DFT results

Within DFT-PBEsol, BaRhGe₃ (I4mm, #107) is found to have an electronic density of states near the Fermi level (within about 0.2 eV) of 0.383 states/eV per atom.
Within DFT-PBEsol, a Ga_Al center (site 1 of 2) in defect chalcopyrite CdAl₂Se₄ (I-4, #82) (1 out of 10) is found to have an energy of substitution of 0.67 eV.
Within r²SCAN+rVV10, a (001)-oriented HgCd₂ surface (I4/mmm, #139) (17.3 Å slab) (remark: doubtful: it includes the strain energy of another functional's geometry) is found to have a γ_surf of 1.02 J m-2.
An Al_B center in BaB₂GeO₆ (R-3, #148) (7.14% Al doping) was studied in DFT-HSE06, where its cell length a equals 4.842 Å, its cell parameter along the c axis equals 17.51 Å, its mean distance between the dopant and its 3 nearest neighbours equals 1.773 Å and its relative change in volume per atom equals 1.039 %.
Ca₃Ag₃As₂P (P-62m, #189) was studied in DFT-PBEsol, where its bulk elastic modulus equals 72 GPa.
Within DFT (LDA), the (11-20) surface of AlGaN2 (P3m1) (4.7 Å film) (remark: doubtful: it includes the strain energy of another functional's geometry) is found to have a γ_surf of 2.42 J m-2.
Within HSE12s, the (10-10) surface of YCoGa (P-62m) (17.9 Å film) is found to have a calculated band gap of 0.00 eV.
Within DFT-r2SCAN, a S_P center in Cd₂Si₂PAs₃ (C2, #5) (1 out of 4) is found to have a cell length a of 12.41 Å, a unit-cell parameter b of 5.853 Å, a cell parameter along the c axis of 5.882 Å, a mean distance between the dopant and its 4 nearest neighbours of 2.513 Å and a relative change in volume per atom of 0.779 %.
Within HLE17, Ti₃PtC₂ (P6₃/mmc, #194) is found to have an electronic density of states near the Fermi level (within about 0.4 eV) of 0.638 states/eV per atom.
Within DFT-HSE06, the (110) surface of Ir8Co (I4/mmm) (11.4 Å film) (remark: doubtful: it includes the strain energy of another functional's geometry) is found to have a γ_surf of 3.25 J m-2.
A Sb_Si center in BaIr₄Si₄ (I4/m, #87) (1 out of 12) was studied in rSCAN, where its electronic density of states near the Fermi level (within about 0.4 eV) equals 0.279 states/eV per atom.
Within DFT-HSE06, a (001)-oriented AuAlS₂ surface (C2/c, #15) (5.8 Å slab) is found to have an ionization potential of 6.53 eV.
A Na_Mg center in Mg₂Pb₃S₅ (C2/m, #12) (1 out of 6) was studied in DFT-HSE06 (remark: doubtful: it includes the strain energy of another functional's geometry), where its energy of substitution equals 1.27 eV.
Within DFT-PBEsol, YTaAl (P4/nmm, #129) is found to have a formation energy of -0.19 eV per atom.
a (101)-oriented Ba₂Ag surface (I4/mmm, #139) (11.7 Å slab) was studied in r²SCAN+rVV10, where its electronic density of states near the Fermi level (within about 0.2 eV) equals 1.118 states/eV per atom.
Within DFT-r2SCAN, a neutral V_Y center (site 3 of 3) in Y₃Sc₂In₂N₇ (Imm2, #44) (28-atom supercell, referenced to the pure elements) is found to have a defect formation enthalpy ΔHf of 9.25 eV.
A neutral Na vacancy in Rb5NaO2Te (P4/mmm) (36-atom cell, from the pure elements) was studied in r²SCAN+D3(BJ)-ATM, where its defect formation enthalpy ΔHf equals 2.39 eV.
Within DFT-r2SCAN, ScTi₃Co₄Ni₄ (Cm, #8) (remark: doubtful) is found to have an electronic density of states near the Fermi level (within about 0.4 eV) of 0.994 states/eV per atom, a spin polarization near the Fermi level of -33.45 % and a highest spin moment of any atom of 1.484 μB.
a (110)-oriented Mo₅Ir₄Rh surface (P4/mmm, #123) (7.7 Å slab) was studied in DFT-r2SCAN, where its mean nearest-neighbour distance equals 2.626 Å, its vertical distance between the film's topmost and bottommost nuclei equals 5.657 Å and its minimum distance between any two atoms equals 2.599 Å.
Within HSE12s, an As_O center (3-fold site) in ScIn₂AlO₆ (C2/m, #12) (1 out of 24) is found to have a calculated max. energy gap near EF of 1.548 eV, a calculated gap between the highest occupied and lowest unoccupied levels of 1.548 eV, a total spin magnetic moment of the cell of 1 μB and a highest spin moment of any atom of 0.363 μB.
Within HSE06+D3(BJ), 2H-WS₂ is found to have a calculated max. energy gap near EF of 1.302 eV and a calculated gap between the highest occupied and lowest unoccupied levels of 1.302 eV. As measured, WS2 (P63/mmc) has a band gap of 1.35 eV (indirect, bulk).
Y₄C₅ (Pbam, #55) was studied in DFT-HSE06, where its electronic density of states near the Fermi level (within about 0.4 eV) equals 0.275 states/eV per atom.
The (100) surface of CaTaIr (P4/nmm) (4.5 Å film) was studied in DFT-r2SCAN, where its γ_surf equals 1.50 J m-2.
Within HISS, a (001)-oriented VPt₅Ni₆ surface (Immm, #71) (11.3 Å slab) is found to have an electronic density of states near the Fermi level (within about 0.2 eV) of 0.664 states/eV per atom.